DFT results

Calculations on the reaction SiH2Cl* → SiHCl* + H* on Sc/Si-terminated ScSi(010) (axes c < a < b) with RPBE//rev-vdW-DF2 (remark: no saddle, as the path falls straight to the products) yield an E_max(proposed path) − E(adsorbed reactant) of 0.29 eV.
With r2SCAN, we obtain for Sc replacing C in 4H-silicon carbide (Wyckoff 2b site, 4-fold coordinated by Si, mean neighbour distance 1.88 Å) a distance between Sc and its nearest neighbor C in the +3 charge state of 2.19 Å, an off-center displacement of Sc (charge state +3) of 1.52 Å, a distance between Sc and its nearest neighbor C in the +2 charge state of 2.20 Å, an off-center displacement of Sc (charge state +2) of 1.51 Å, a distance between Sc and its nearest neighbor C in the +1 charge state of 2.19 Å and an off-center displacement of Sc (charge state +1) of 1.47 Å.
With detailed balance with unit sticking on r2SCAN+rVV10//rev-vdW-DF2, we obtain for CH3CHCH2(ads) on Rh(111) (remark: the same calculation in rev-vdW-DF2 missed its lab check on binding energies; the slab's lower magnetic state isn't used) a log10 of the desorption rate constant in s⁻¹ at 200 °C of 1.1, a log10 of the desorption rate constant in s⁻¹ at 300 °C of 3.8 and a log10 of the desorption rate constant in s⁻¹ at 400 °C of 5.7.
With HSE06 on r2SCAN geometries, we obtain for an O atom (bonded to 3 Ga; 3.05 Å from the defect) (the lower in coupling of 2 such) at an O vacancy (charge 0; the missing O was bonded to 3 Ga; nearest metals Ga at 1.5 Å, Ga at 1.6 Å, Ga at 2.3 Å, In at 3.1 Å and Ga at 3.4 Å) in amorphous In-Ga oxide (In:Ga = 1:5) (remark: such values missed their lab check; a learned potential made the glass) a C_Q(¹⁷O) of 4.97 MHz.
With r2SCAN on r2SCAN+rVV10 geometries, we obtain for the adsorbed product of the step O-H* + Hf(NEtMe)4 → O-Hf(NEtMe)3* + HNEtMe on hydroxylated (111) surface of bixbyite-type In2O3 with a bridging OH coverage of 3.4 nm⁻² (adsorbed at a surface density of 0.56 × 10¹⁴ per cm²) (remark: the product may have lower forms) a vacuum level with the adsorbate relative to that of the adsorbate-free surface of 0.35 eV.
Calculations on gaseous CH3CH2OCH2 with ωB97M-V//ωB97X-D3(BJ) (remark: not checked against measurements) yield an adiabatic ionisation potential (AIP) of 6.74 eV.
Calculations on the aqueous reaction of water with the SiO2 model cluster Si(OSiH3)F2-OSiH3 that breaks the Si–O bond (pure water, 3 explicit water molecules added, via the associative pathway) with DLPNO-CCSD(T)/CBS//B3LYP-D4 plus ωB97M-V/SMD solvation (remark: this method missed its lab check) yield a Gibbs free energy of the fourth transition state (Si-O bond cleavage) relative to the separated reactants at 25 °C of 52.7 kJ/mol and a free energy of the product complex with respect to the isolated reactants at 25 °C of 34.4 kJ/mol.
Calculations on the reaction Ru(PhEt)(Et-chd) → Ru(PhEt)* + Et-chd* (Ru(PhEt)(Et-chd) = (1-ethyl-1,4-cyclohexadiene)(ethylbenzene)ruthenium) at a full inhibitor layer of trimethoxy(propyl)silane (bound by Si(nPr)(OMe)3 → SiC6H15O3* + ½ H2; 1.9 per nm²) on bare Ru(0001) (1.57 nm² cell, gas at 10 Pa) with transition-state theory on r2SCAN+rVV10 (remark: not checked against measurements; a higher saddle may lie on the way; from a constrained structure, not a true saddle; the inhibitors move aside, over an unknown barrier; with estimated vibrations) yield an activation energy for reaction out of the adsorbed state from the Arrhenius equation at 250 °C of 2.62 eV, a log10 of the pre-exponential factor for the reaction from the adsorbed state in s⁻¹ at 250 °C of 15.0, a log10(k/s⁻¹) from the adsorbed state at 250 °C of -10.3 and a log10 of the forward rate per site in s⁻¹ at 250 °C, ignoring the reverse reaction of -18.1.
With r2SCAN+rVV10, we obtain for the reaction Si-H + HCl → Si-Cl + H2 of one molecule with one Si-H bond in hydrogenated amorphous silicon carbonitride (SiCN:H) with 39% H (modelled as Si36N22C28H54) (at one 1.5 Å bond picked for a low transition state, with the attacked Si bonded to 1 H, 2 N and 1 C, and the leaving H to 1 Si, with the molecule beside it, before it reacts) (remark: the glass is a bond-switching model) a Bader charge on Si at the site of attack of 2.94 e, a QTAIM charge of the leaving H atom of -0.64 e, an AIM charge on the chlorine atom from the reactant molecule of -0.45 e and a Bader charge on the transferred H atom of 0.34 e.
With HSE06 on r2SCAN geometries, we obtain for a Zn atom (bonded to 4 O; 2.54 Å from the defect) at interstitial H (charge -1; as a hydroxyl; nearest metals Ga at 2.5 Å, Zn at 2.5 Å, In at 2.6 Å, In at 2.6 Å and Zn at 3.3 Å) in amorphous InGaZnO4 cooled from the melt at 3 K/ps (remark: such values missed their lab check; a learned potential made the glass; it may ionize in a larger cell; metals trap two of the electrons, and in HSE06 such forms are almost never as stable as charge +1) a ⁶⁷Zn NQCC (C_Q) of 25.7 MHz.
Calculations on the gas-phase dissociation Al(C5Me5) → Al + C5Me5 with PBE0-D3(BJ)//ωB97X-D3(BJ) (remark: not checked against measurements) yield a BDE at 0 K of 3.74 eV.
With binary-encounter-Bethe (BEB) theory on Hartree-Fock orbitals with an ωB97M-V threshold, we obtain for gaseous ZrCp2Cl2 (name: dichlorobis(cyclopentadienyl)zirconium) (remark: not checked against measurements; Hartree-Fock's electronic state may differ from DFT's) a maximum total electron-impact ionization cross section of 30.7 Å² and an electron ionization (EI) cross-section peak energy of 74 eV.
With transition-state theory on rev-vdW-DF2//r2SCAN+rVV10, we obtain for the etch step (*Ge)2GeF2 + H2O(g) → (*Ge)GeF2(OH) + *GeH (H2O breaking the Ge-Ge back bond; once the site has reacted with 1 HF) on Ge(100)-(2×1), with one H on each dimer atom (1.28 nm² cell) (remark: r2SCAN+rVV10 missed its lab check on barriers) a log10 reaction rate (s⁻¹ per free site, from gas, 1 Torr, 25 °C) of -16.1, a log10 reaction rate (s⁻¹ per free site, from gas, 1 Torr, 250 °C) of -8.1, a log10 reaction rate (s⁻¹ per free site, from gas, 1 Torr, 600 °C) of -3.6, a log10(k/s⁻¹) for barrier crossing from the adsorbed state at 25 °C of -11.8, a log10(k/s⁻¹) for barrier crossing from the adsorbed state at 250 °C of -1.8 and a log10(k/s⁻¹) for barrier crossing from the adsorbed state at 600 °C of 3.4.
With HISS, we obtain for Te on O's site in monoclinic ZrO2 [P21/c] (on the O site with 4 Zr neighbours at a mean 2.21 Å, net spin 0 μB at charge +6 and 1 μB at charge +5) (remark: it has rearranged away from the named sites; one charge is never the lowest (negative U); an unsure charge correction; one vibration describes it poorly; such values missed their lab check) a Huang–Rhys factor in charge state +6, starting from the geometry of charge state +5 of 31, an effective vibrational quantum ħΩ at charge +6 along the generalized coordinate Q between charge states +6 and +5 of 63 meV, a Huang–Rhys factor in charge state +5, starting from the geometry of charge state +6 of 56, an effective vibrational quantum ħΩ at charge +5 along the generalized coordinate Q between charge states +6 and +5 of 39 meV and an emission bandwidth at 0 K for electron capture by a center of charge +6 of 0.44 eV.
With r2SCAN on r2SCAN+rVV10 geometries, we obtain for a C atom (bonded to 3 H and Pt; 5.4 Å above the adsorbate-free surface's top heavy atom) of intact adsorbed Pt(MeCp)Me3 on Ir(111) surface with a 1/4 ML (2×2) oxygen overlayer in fcc hollow sites (adsorbed at a surface density of 0.98 × 10¹⁴ per cm²) a ground-state partial charge on C from Bader analysis of -0.05 e.
With r2SCAN-D4//ωB97X-D3(BJ), we obtain for the gas-phase dissociative electron attachment e⁻ + AlCl(SMe) → AlCl + SMe⁻ (remark: not checked against measurements) a thermochemical onset at 0 K of 0.34 eV.